DFT results

gas-phase dissociative ionization e⁻ + TiCp(OH)2 → TiCp(OH) + OH⁺ + 2 e⁻; ωB97M-V//ωB97X-D3(BJ) (remark: not checked against measurements); thermodynamic energy threshold E_thr at 0 K 17.79 eV
wurtzite zinc oxide (P6_3mc), Sr on the Zn site (Sr_{Zn}), under the most favourable growth conditions for the dopant, Δμ_Sr = -2.72 eV and Δμ_Zn = -0.02 eV relative to the elemental phases; r2SCAN with HSE06 band edges (remark: not converged with the cell's size; not checked against measurements); formation energy (charge 0, Fermi level at VBM) 0.96 eV; formation energy (EF = Eg/2) 0.96 eV
InGaZnO4 quenched into the amorphous state at 270 K ps⁻¹, O atom (bonded to 1 In and 2 Ga; to 2 In and 2 Ga without the defect; 2.45 Å from the defect) at interstitial H (charge -1; as a hydroxyl; nearest metals Zn at 2.4 Å, Ga at 2.4 Å, Ga at 2.8 Å, Ga at 3.4 Å and Ga at 3.6 Å); DFT-r2SCAN (remark: such values missed their lab check; a learned potential made the glass; metals trap two of the electrons, and in HSE06 such forms are almost never as stable as charge +1; includes a lasting rearrangement of the glass); ¹⁷O NMR quadrupolar coupling parameter C_Q 3.83 MHz; EFG tensor asymmetry 0.44
Me-amd* + H2O2* → HMe-amd* + OOH* on the Ir(111) surface, HMe-amd: N,N'-dimethylacetamidine, Me-amd: N,N'-dimethylacetamidinate; r2SCAN+rVV10//rev-vdW-DF2 (remark: not checked against measurements); surface reaction energy ΔE, each adsorbate in its own cell 0.11 eV